DFT results

elementary step *CHNH → *HCN + *H on the Si/Ti-terminated (131) facet of TiSi2 (C54 structure, a < b < c)
functional: harmonic transition-state theory on RPBE//rev-vdW-DF2
log10(k_f/s⁻¹) at 200 °C: 3.7
log10(k_f/s⁻¹) at 300 °C: 5.4
log10(k_f/s⁻¹) at 400 °C: 6.5

*Ta(CH3)3Cl2 + *Al(CH3)2 → *Ta(CH3)3Cl + *Al(CH3)2Cl on Al-terminated Al3Ta(110)
functional: harmonic transition-state theory on rev-vdW-DF2
remark: this method missed its lab check on barriers; an adsorbed state has a lower form, perhaps behind a barrier; only an estimate, as no saddle converged
common logarithm of the rate constant of the forward reaction in s⁻¹ per site, at 200 °C and unit coverages: 8.5
common logarithm of the rate constant of the forward reaction in s⁻¹ per site, at 300 °C and unit coverages: 9.2
common logarithm of the rate constant of the forward reaction in s⁻¹ per site, at 400 °C and unit coverages: 9.7

the reaction SiN* → N* + Si* on Ru(10-15)
functional: harmonic transition-state theory on RPBE//rev-vdW-DF2
log10(k_f/s⁻¹) at 200 °C: 5.0
log10(k_f/s⁻¹) at 300 °C: 6.4
log10(k_f/s⁻¹) at 400 °C: 7.4
log10 of the reverse rate constant in s⁻¹ at 300 °C, per site at unit coverages: 0.8

the reaction HCOOH* → HCO* + OH* on Rh(111)
functional: harmonic transition-state theory on r2SCAN+rVV10//rev-vdW-DF2
remark: the same calculation in rev-vdW-DF2 missed its lab check on barriers; the slab's lower magnetic state isn't used
log10(k_f/s⁻¹) at 200 °C: 7.7
log10(k_f/s⁻¹) at 300 °C: 8.4
log10(k_f/s⁻¹) at 400 °C: 9.0
log10 of the reverse rate constant in s⁻¹ at 300 °C, per site at unit coverages: 6.6
reactive sticking coefficient at 300 °C (log10): -0.3

MoOF2* → MoF2* + O* on Mo(111)
functional: harmonic transition-state theory on RPBE//rev-vdW-DF2
log10(k_f/s⁻¹) at 200 °C: 8.4
log10(k_f/s⁻¹) at 300 °C: 9.3
log10(k_f/s⁻¹) at 400 °C: 9.9
log10 of the reverse rate constant in s⁻¹ at 300 °C, per site at unit coverages: 10.7

surface step RhCl(CO)2* + AlCl2* → Rh(CO)2* + AlCl3* on the Al/Rh-terminated (110) face of RhAl
functional: harmonic transition-state theory on RPBE//rev-vdW-DF2
remark: close to its periodic image, so may depend on the cell's size; the saddle is only one stage's, and another may be higher; DFT didn't follow the whole path
common logarithm of the rate constant of the forward reaction in s⁻¹ per site, at 200 °C and unit coverages: 11.0
common logarithm of the rate constant of the forward reaction in s⁻¹ per site, at 300 °C and unit coverages: 11.1
common logarithm of the rate constant of the forward reaction in s⁻¹ per site, at 400 °C and unit coverages: 11.2
log10 of the reverse rate constant in s⁻¹ at 300 °C, per site at unit coverages: 5.8

MoO(OH)* dissociation to MoO2* + H* over the hexagonal MoSi2(10-11) surface with Si termination
functional: harmonic transition-state theory on rev-vdW-DF2
remark: this method missed its lab check on barriers
log10(k_f/s⁻¹) at 200 °C: 7.8
log10(k_f/s⁻¹) at 300 °C: 8.7
log10(k_f/s⁻¹) at 400 °C: 9.4
log10 of the reverse rate constant in s⁻¹ at 300 °C, per site at unit coverages: 4.6

reaction of adsorbed MoO(OH)Cl2 with adsorbed H to produce adsorbed MoOCl2 and H2O on the Mo/N-terminated (001) surface of β-Mo2N
functional: harmonic transition-state theory on RPBE//rev-vdW-DF2
common logarithm of the rate constant of the forward reaction in s⁻¹ per site, at 200 °C and unit coverages: -6.7
common logarithm of the rate constant of the forward reaction in s⁻¹ per site, at 300 °C and unit coverages: -3.0
common logarithm of the rate constant of the forward reaction in s⁻¹ per site, at 400 °C and unit coverages: -0.4
log10 of the reverse rate constant in s⁻¹ at 300 °C, per site at unit coverages: 8.1

reaction Al(N(CH3)2)* + H* → Al* + HN(CH3)2* on Al-terminated RuAl(100)
functional: harmonic transition-state theory on optB88-vdW//rev-vdW-DF2
remark: the same calculation in rev-vdW-DF2 missed its lab check on barriers
common logarithm of the rate constant of the forward reaction in s⁻¹ per site, at 200 °C and unit coverages: -5.5
common logarithm of the rate constant of the forward reaction in s⁻¹ per site, at 300 °C and unit coverages: -2.1
common logarithm of the rate constant of the forward reaction in s⁻¹ per site, at 400 °C and unit coverages: 0.3
log10 of the reverse rate constant in s⁻¹ at 300 °C, per site at unit coverages: 4.5

CH3N(CH3)CH2C(CH2)O* ⟶ CH3N(CH3)CHC(CH2)O* + H* at the Ni-terminated (100) facet of δ-phase Ni2Si (lattice constants b < a < c)
functional: harmonic transition-state theory on optB88-vdW//rev-vdW-DF2
remark: the same calculation in rev-vdW-DF2 missed its lab check on barriers
log10(k_f/s⁻¹) at 200 °C: 3.7
log10(k_f/s⁻¹) at 300 °C: 5.7
log10(k_f/s⁻¹) at 400 °C: 7.0
log10 of the reverse rate constant in s⁻¹ at 300 °C, per site at unit coverages: 8.1

CCHCHCO* → CCCHCO* + H* on W(110)
functional: harmonic transition-state theory on rev-vdW-DF2
remark: this method missed its lab check on barriers
log10(k_f/s⁻¹) at 200 °C: 1.9
log10(k_f/s⁻¹) at 300 °C: 3.9
log10(k_f/s⁻¹) at 400 °C: 5.3
log10 of the reverse rate constant in s⁻¹ at 300 °C, per site at unit coverages: 2.7

the reaction CCC* → C2* + C* on Al/Ni-terminated NiAl(110)
functional: harmonic transition-state theory on r2SCAN+rVV10//rev-vdW-DF2
remark: the same calculation in rev-vdW-DF2 missed its lab check on barriers
log10(k_f/s⁻¹) at 200 °C: 1.4
log10(k_f/s⁻¹) at 300 °C: 3.4
log10(k_f/s⁻¹) at 400 °C: 4.8
log10 of the reverse rate constant in s⁻¹ at 300 °C, per site at unit coverages: -1.1